When rhombohedral Na4CePu3S8 in R-3m is calculated with r2SCAN shifted to the HSE06 gap, the long-wavelength limit of the optical refractive index n∞ is 2.22, the ion-clamped dielectric constant is 4.91, the real refractive index (589 nm) is 2.36, the static electronic birefringence is 0.256, the birefringence Δn at 589 nm is 0.374 and the threshold energy for direct absorption of 1 per micrometer is 2.38 eV.
When AlPSe2S2 in P1 is calculated with r2SCAN+rVV10 shifted to the HSE06 gap, the threshold energy for direct absorption of 1 per micrometer is 3.27 eV, the calculated absorption threshold measured from the band-gap energy is 0.68 eV, the threshold energy for direct absorption of 10 per micrometer is 4.08 eV, the direct absorption coefficient at 589 nm is 0.00 per μm and the maximum theoretical PV efficiency for a 0.5-micrometer-thick absorber (direct absorption only) is 2.1 %.
We ran r²SCAN on rhombohedral Ba2MgAg6Ga in R-3m and found that its plasma energy ħω_p is 3.36 eV, its RMS Fermi velocity is 4.84 ×10⁵ m/s, its λ × ρ0 is 22.4 ×10⁻¹⁶ Ω m², its smallest principal plasma frequency is 2.78 eV, its largest principal plasma frequency is 3.62 eV and its figure of merit ρλ along the optimal transport axis is 19.7 ×10⁻¹⁶ Ω m².
When orthorhombic Y5Pd2Te2 in Cmce is calculated with r2SCAN+rVV10, the calculated Eg (with SOC) is 0.00 eV.